First-principles data

r²SCAN predicts that the (031) facet of Y3Rh (space group No. 62) has a surface energy per unit area of 1.0 J m-2.

r²SCAN gives the (0001) surface of TbSc2 (space group R-3m) a surface energy per unit area of 1.1 J m-2.

r²SCAN predicts that the (110) surface of Cr2B (space group I4/mcm) (no spin) has a surface energy per unit area of 4.1 J m-2.

r²SCAN predicts that the (001) surface of Nb4CoSi (space group P4/mcc) (no spin) has a surface energy per unit area of 2.7 J m-2.

r²SCAN gives the (010) facet of orthorhombic barium orthosilicate a surface energy per unit area of 0.8 J m-2.

r²SCAN gives the (111) facet of Cu6Al5 (space group No. 8) a surface energy per unit area of 1.2 J m-2.

r²SCAN predicts that the (210) surface of Fe2CoAl (space group F-43m) has a surface energy per unit area of 2.3 J m-2.

r²SCAN gives the (111) facet of monoclinic wolframite scandium niobate a surface energy per unit area of 1.3 J m-2.